First-principles data

HSE06 on r²SCAN geometries gives a Zn atom (bonded to 5 O; 3.68 Å from the defect) at an O vacancy (charge 0; the missing O was bonded to 4 In; nearest metals In at 1.8 Å, In at 2.0 Å, In at 2.8 Å, In at 2.8 Å and In at 3.7 Å) in a-InZnO (In:Zn = 5:1) (remark: such values missed their lab check; a learned potential made the glass; the structure isn't a minimum in HSE06; it may ionize in a larger cell; includes a lasting rearrangement of the glass) a ⁶⁷Zn C_Q of -28.2 MHz.
PBE0-D3(BJ)//ωB97X-D3(BJ) predicts that the gas-phase dissociative ionization e⁻ + TiCpCl → TiCp⁺ + Cl + 2 e⁻ (remark: not checked against measurements) has an Eth (thermochemical, 0 K) of 10.94 eV.
HSE06 on r²SCAN geometries predicts that an O atom (bonded to 2 Ga and 2 Zn at 1.84 to 2.27 Å) in amorphous In-Ga-Zn-O (In:Ga:Zn = 1:1:2) (sample 3, generated by quenching, no defect introduced) (remark: such values missed their lab check; a learned potential made the glass) has a ¹⁷O quadrupole coupling constant (C_Q) of 5.79 MHz.
ωB97M-V/SMD//B3LYP-D4 with no outer waters gives the neutral complex [Ni(C8H4O4)(H2O)5] in water (octahedral, triplet, ligand bound by 1 carboxyl O; ligand, in any protonation state: phthalate) a HOMO energy level (E_HOMO) of -9.111 eV, a lowest unoccupied molecular orbital (LUMO) energy (state may be diffuse) of 0.595 eV, a continuum solvation energy of -229.0 kJ/mol and a dipole moment μ of 15.58 D.